Si5C3SnGe (Cm)
functional: OFR2
remark: doubtful: the cell and its end members may not have kept one structure
energy of mixing from Si5C3Ge2 and Si5C3Sn2 in the Imm2 structure: 11.65 meV/atom